{"formula": "T′-phase lanthanum copper oxide", "case": "-2% (001) biaxial strain", "xc": "LDA", "calculated band-gap energy [eV]": 0.00}
{"formula": "Pd₃Sc₂Y", "sg": "P4/mmm", "xc": "rev-vdW-DF2", "density of states N(E) averaged over approximately EF ± 0.2 eV [states/eV per atom]": 0.663}